Computed values

- TlAg3TiSe4 in P-43m: r2SCAN peak power factor with electrons at 600 K for 10 fs along the best axis 25.7 μW/(cm K²), peak power factor with holes at 600 K for 10 fs along the best axis 41.0 μW/(cm K²), conductivity mass with 10²¹ electrons per cm³ at 600 K 1.74 mₑ, conductivity mass with 10²¹ holes per cm³ at 600 K 0.97 mₑ, complexity factor with 10²¹ electrons per cm³ at 600 K 1.4, complexity factor with 10²¹ holes per cm³ at 600 K 3.1